Computed values

At the r²SCAN level, PtIrRh2La6 (R3, #146) shows an electrons per atom (filled shells, La 5d) of 2.0, a band centre from the Fermi level (filled shells, La 5d) of -2.24 eV, an electrons per atom (filled shells, La 4f) of 0.2, a band centre from the Fermi level (filled shells, La 4f) of -2.28 eV, an electrons per atom (filled shells, Rh 4d) of 8.4 and a band centre from the Fermi level (filled shells, Rh 4d) of -2.60 eV.